Simulation summary

Within r2SCAN ΔSCF on r2SCAN+rVV10 geometries, a surface Zr atom (bonded to 6 O, and to C of the adsorbate; 0.7 Å below the adsorbate-free surface's top heavy atom; one of 2 alike) beside the adsorbed product of the step ZnEt* → Zn* + Et* (earlier: ZnEt2 dissociates at its bond to Et) on bare monoclinic ZrO2(-111) (coverage 0.75 per nm²) (remark: its lab check passed, but had no case like this; its calibration, in a metal, may not carry over; the product may have lower forms; less sure for a transition metal in a compound) is found to have a BE(Zr 3d5/2) relative to E_vac of the surface prior to adsorption (single-line experimental calibration) of 186.28 eV.